DFT results

Task: estimate the r2SCAN+rVV10 result for Rb3Ce2SnS6 (rubidium cerium tin sulfide) in C2/m, monoclinic.
Answer: formation energy -1.72 eV per atom

Q: What does r²SCAN give for intermetallic ScRuRhAl in Pmmm, orthorhombic?
A: The elastic constant (C11) is 296 GPa, the elastic constant (C12) is 131 GPa, the elastic constant (C13) is 104 GPa, the elastic constant (C22) is 280 GPa, the elastic constant (C23) is 145 GPa and the elastic constant (C33) is 289 GPa.

Task: estimate the r²SCAN result for intermetallic Mg4Pd5Pt4 in I4/m, tetragonal.
Answer: states at the Fermi level 0.52 per eV per atom

Q: What does r²SCAN give for Na3AgSn2O6 (sodium silver tin oxide) in C2/m, monoclinic?
A: The energy above hull is 40 meV/atom, the cohesive energy is 4.13 eV/atom, the density is 5.68 g/cm³ and the formation energy with spin-orbit coupling is -1.651 eV/atom.